Calculated properties

Within PET-OMat-S (machine-learned potential), the Al2Co3W (110) surface (#123) (5.8 Å thick film) is found to have a surface energy σ of 2.49 J m-2.
The (010) surface of CsKPt2O4 (Amm2) (7.6 Å film) was studied in r²SCAN, where its electronic density of states near the Fermi level (within about 0.2 eV) equals 0.526 states/eV per atom.
Substitutional Cl on the Te site in lanthanum copper oxytelluride (#129) (substituted fraction x = 1/8) was studied in SevenNet-l3i5 (machine-learned potential), where its energy of substitution equals -0.99 eV.
nickel(II) pyrovanadate (#15) was studied in HSE (remark: not the ground state), where its directional harmonic mean hole mass ⟨1/m_h*⟩⁻¹ equals 2.211 m0 and its maximum local spin moment equals 1.732 Bohr magnetons.
the CoPtZr4 (101) surface (#124) (8.3 Å thick film) was studied in v2-sregTM, where its electronic density of states near the Fermi level (within about 0.2 eV) equals 1.116 states/eV per atom.
The (10-10) surface of YCoGa (P-62m) (11.9 Å film) was studied in HSE12s, where its electronic density of states near the Fermi level (within about 0.2 eV) equals 0.594 states/eV per atom.
Hf2Si2Ta (#127) was studied in LDA, where its electronic density of states near the Fermi level (within about 0.2 eV) equals 0.386 states/eV per atom.
Na substituting for Hf in Hf2ZrIr9 (P4/mmm) (1 in 4) was studied in SOGGA, where its energy of substitution equals 5.97 eV.
Cu4Se5Si2Te (#1) was studied in HSE, where its enthalpy of formation equals -0.38 eV/atom.
Substitutional Ce on the La site in B4LaRu4 (#86) (substituted fraction x = 1/4) was studied in r2SCAN+SOC (remark: doubtful: it includes the strain energy of another functional's geometry), where its energy of substitution equals -0.19 eV.
Within N12-SX, a (110)-oriented film of CaSnSr (approximately 11 Å thick, with Pb on the outermost Ca sites) is found to have an EA of 3.20 eV.
Within GGA-PBEsol, substitutional Se on the Br site in Br6CdCsSc (#149) (substituted fraction x = 1/18) is found to have a net spin magnetization integrated over the cell of 1 Bohr magnetons and a maximum local spin moment of 0.511 Bohr magnetons.
Within PBEsol+U, substitutional Sn on the I site (site 2 of 2) in a sheet of I4InLiO12 (substituted fraction x = 1/8) is found to have a net spin magnetization integrated over the cell of 1 Bohr magnetons and a maximum local spin moment of 0.760 Bohr magnetons.
A neutral Ag vacancy (site 2 of 2) in CsRbAg2ZrTe4 (P2) (36-atom cell) was studied in r²SCAN, where its average outward displacement of the defect's nearest neighbors equals 0.000 Å and its maximum host-atom displacement Δr_max equals 0.074 Å.
Within r2SCAN+SOC, Au2Ba5Rh (#55) is found to have an electronic density of states near the Fermi level (within about 0.4 eV) of 0.679 states/eV per atom.
Within WC, the (100) surface of NiCu3 (I4/mmm) (8.9 Å film) is found to have an E_vac − E_F of 4.71 eV.